{"compound": "bare Cu(111)", "system": "reaction BuPO3H2 → C4H10O3P* + H* (by C-H scission; BuPO3H2 = butylphosphonic acid), 1.48 nm² cell", "method": "r²SCAN+rVV10", "partial charge of the reacting Cu atom at the transition state from Bader analysis [e]": 0.16, "partial charge of the reacting C atom at the transition state from Bader analysis [e]": -0.90, "partial charge of the reacting H atom at the transition state from Bader analysis [e]": -0.10}